am-Al2O3 with a surface OH concentration of 7.2 per nm², F atom (bonded to Mo; accepting an H bond from O; F-Mo 1.89 Å; one of 4 alike) of intact adsorbed MoF6, θ = 0.90 nm⁻²; HSE06 ΔSCF on r²SCAN+rVV10 geometries (remark: not checked against measurements; one small patch, and a learned potential made the glass; the surface is metastable, as it has a lower form; includes a rearrangement of the slab; at best metastable, as a reacted form is lower; a bond of the surface opens); F 1s binding energy shift relative to F bonded to Mo in gas-phase MoF6 -3.08 eV
p(2×1)-O/Mo(110) (0.5 ML, threefold hollow), F atom (bonded to Mo; F-Mo 1.86 Å) of intact adsorbed MoF6, θ = 0.89 nm⁻²; r²SCAN ΔSCF on r²SCAN+rVV10 geometries (remark: not checked against measurements; partly dissociated, with a bond stretched by over 18%; at best metastable, as a reacted form is lower; a bond of the surface opens); ΔBE(F 1s) vs. F bonded to Mo in MoF6(g) (adsorbate-free surface work function Φ added) -4.65 eV; initial-state F 1s chemical shift referenced to Mo-bonded F in the free MoF6 molecule, after adding the surface's pre-adsorption work function -2.26 eV; final-state effect on the F 1s core-electron binding energy shift from F bonded to Mo in gaseous MoF6, with energy scales aligned by adding the adsorbate-free surface's work function -2.39 eV
p(2×2) asymmetric-dimer reconstruction of clean Si(100), F atom (in BF2; bonded to B; one of 2 alike) of reacted BF3 (split into BF2 (on Si) and F (on Si)), θ = 0.85 nm⁻²; PBEsol ΔSCF on r²SCAN+rVV10 geometries (remark: not checked against measurements; other products may be lower); F 1s binding energy shift relative to F bonded to B in gas-phase BF3 -2.95 eV
α-cristobalite SiO2(101) slab with single (Q3) silanols at a coverage of 4.9 nm⁻², F atom (bonded to Al; accepting an H bond from O; one of 2 alike) of intact adsorbed AlF3, θ = 0.61 nm⁻²; PBEsol ΔSCF on r²SCAN+rVV10 geometries (remark: not checked against measurements); F 1s binding energy shift relative to F bonded to Al in gas-phase AlF3 -1.65 eV